Computed values

As₂BGa in P-4m2, No. 115; r2SCAN meta-GGA (remark: doubtful: the cell and its end members may not have kept one structure); enthalpy of mixing ΔH_mix from the F-43m end members BAs and GaAs: 198.5 meV per atom